Crystal & Space group & System & Method & Remark & Result \\
\hline
ordered SrCuSi₀.₅Ge₁.₅ & Pm & - & DFT (r2SCAN) & - & volume 20.3 Å³ per atom \\
Ge₂NSc₂Y₂ & I4/mmm & (100) slab, 10.6 Å film & r²SCAN+SOC & doubtful: it includes the strain energy of another functional's geometry & surface energy 1.48 J/m² \\
AuCuRhZn & F-43m & - & TASK & - & density of states within about 0.4 eV of the Fermi level 0.257 states/eV per atom \\
CaInAs & P4/nmm & (110) surface, 11.7 Å film & HSE12 & - & density of states within about 0.2 eV of the Fermi level 0.185 states/eV per atom \\
ordered Ta₀.₂₅Nb₀.₇₅P₂ & P1 & - & DFT (PBEsol) & - & formation energy -0.79 eV per atom \\
Hf5ZrN6 & Cm & neutral C interstitial, 36-atom cell, from the pure elements & DFT (PBEsol) & - & formation energy 4.82 eV \\
F₄KSm & Pnma & - & r²SCAN+SOC & - & largest spin moment on one atom 4.772 μB; largest orbital moment on one atom, in size 0.608 μB \\
ordered Zr₀.₅Ti₀.₅Se₁.₂₅Te₀.₇₅ & P1 & neutral vacancy on the Zr sublattice (V_Zr) (next to 4 Se and 2 Te), 36-atom cell & mBEEF & - & density of states within about 0.4 eV of the Fermi level 0.297 states/eV per atom \\
Pd₂Se₃ & Cmcm & two-dimensional (2D) nanosheet, 3 layers & GW (G0W0@r²SCAN) & - & calculated band gap 0.83 eV \\
InRu₃Sc₂ & Cmmm & (100) slab, 6.6 Å film & r²SCAN+D3(BJ)-ATM & - & surface energy 2.23 J/m² \\
Bi₂Ca₃Pd₄ & C2/m & (001) slab, 8.9 Å film & EV93 & - & density of states within about 0.2 eV of the Fermi level 0.338 states/eV per atom \\
Mn₅P₈Sc₄Ti₆Zr & Cmm2 & - & r²SCAN+rVV10 & doubtful: it includes the strain energy of another functional's geometry & formation energy -1.10 eV per atom \\
SrCa3Zn & Cm & (010) surface, 6.2 Å film & DFT (r2SCAN) & - & calculated band gap 0.00 eV \\
C₂MoSi & R3m & - & DFT (PBEsol) & - & density of states within about 0.2 eV of the Fermi level 0.396 states/eV per atom; mean Fermi velocity 3.074 10⁵ m/s; shear modulus (Hill average) 96.64 GPa; Young's modulus (Hill average) 253.4 GPa; elastic constant C11 387.1 GPa; elastic constant C12 159.5 GPa \\
AgGa₂PtSr & Cmme & Li replacing Ag (Li_Ag), 1 in 6 & hybrid DFT (HSE06) & - & density of states within about 0.4 eV of the Fermi level 0.461 states/eV per atom \\
Ag₂Au₅In₃Ni₂ & Imm2 & - & DFT (PBEsol) & doubtful: the cell and its end members may not have kept one structure & energy of mixing from NiAu4Ag and NiIn4Ag in the P4/mmm structure -97.79 meV/atom \\